With DSH, we obtain for Cd2MnI5Cl in No. 8 (under uniaxial strain of +3% in the [100] direction, other dimensions fixed) a computed band gap of 4.00 eV.

Calculations on L12 Pt3Sn in Pm-3m (+1% biaxial strain in the (111) plane, other dimensions held) with SCAN yield a computed band gap of 0.00 eV.

Calculations on SrGaSn3 in No. 107 with HSE06 yield a computed band gap of 0.00 eV.

Calculations on Pb4CGe3 in No. 115 ((001) biaxial strain, ε = +1.5%) with HSE06 yield a computed band gap of 0.00 eV.